First-principles data

Within PBEsol, cubic PtGeS (P2$_1$3) is found to have a static dielectric constant κ of 24. trigonal CdMg$_5$S$_5$Se (P3m1) was studied in r²SCAN, where its static dielectric constant κ equals 7.